First-principles data

Calculations on InGaPAs (R3m) (-1% biaxial strain in the (0001) plane) with PET-OMat-S (machine-learned potential) yield a ΔE vs. the undeformed cell of 2.079 meV/atom and a mean biaxial stress (tension positive) of -1.351 GPa.

With SCAN, we obtain for indium nitride (InN) (-1.2% equibiaxial strain in (0001)) a ΔE vs. the undeformed cell of 5.652 meV/atom and a mean biaxial stress (tension positive) of -3.944 GPa.

Calculations on GeO₈Si₂W (C2/m, No. 12) (uniaxial strain ∥ [010]: -0.5%) with PET-OMat-S (machine-learned potential) yield a ΔE vs. the undeformed cell of 0.319 meV/atom and a tension-positive uniaxial stress of -2.103 GPa.

With PBEsol, we obtain for the Cu-Co-Pt-Ni compound CuCoPtNi (Pmmm, No. 47) (+0.75% equibiaxial strain in (100)) (remark: doubtful: it includes the strain energy of another functional's geometry) a ΔE vs. the undeformed cell of -2.599 meV/atom.

Calculations on O₁₀PdPtSe₄ (P1̄, No. 2) (uniaxial strain ∥ [001]: +0.8%) with rVV10 yield a ΔE vs. the undeformed cell of 0.076 meV/atom and a tension-positive uniaxial stress of 0.228 GPa.

Calculations on the Fe-Co compound Fe₃Co₂ (C2/m, No. 12) (+2% equibiaxial strain in (010)) with PET-OMat-S (machine-learned potential) yield a ΔE vs. the undeformed cell of 6.729 meV/atom and a mean biaxial stress (tension positive) of 4.604 GPa.

With r2SCAN, we obtain for tetragonal potassium hexachlorostannate (uniaxially strained by +3% along [001], zero transverse strain) a ΔE vs. the undeformed cell of 1.117 meV/atom and a tension-positive uniaxial stress of 0.636 GPa.

With PBE, we obtain for C₆Si₅Sn (P3m1, No. 156) (uniaxial strain ∥ [0001]: -2%) a ΔE vs. the undeformed cell of 6.939 meV/atom and a tension-positive uniaxial stress of -9.710 GPa.

Calculations on NbS₄Te₄W₃ (P3m1, No. 156) (+1.2% equibiaxial strain in (0001)) with PBE+D3(BJ) yield a ΔE vs. the undeformed cell of 3.437 meV/atom and a mean biaxial stress (tension positive) of 2.369 GPa.

Calculations on B3 beryllium sulfide (uniaxial strain ∥ [001]: -0.75%) with r2SCAN yield a ΔE vs. the undeformed cell of 0.342 meV/atom and a tension-positive uniaxial stress of -0.948 GPa.

Calculations on a free-standing 2D crystal of hafnium tantalum selenide (HfTaSe₄) (+2% in-plane uniaxial strain perpendicular to the shortest lattice vector, other dimensions fixed) with PET-OMat-S (machine-learned potential) yield a ΔE vs. the undeformed cell of 3.355 meV/atom and a 2D uniaxial stress σ (positive in tension) of 1.372 N/m.

Calculations on gallium aluminum nitride (Ga₄AlN₅) (R3m, No. 160) ([11̄00], [0001] shear strain component = +1.12%) with SevenNet-0+D3(BJ) (machine-learned potential) yield a ΔE vs. the undeformed cell of 0.344 meV/atom and a shear stress τ of 0.869 GPa.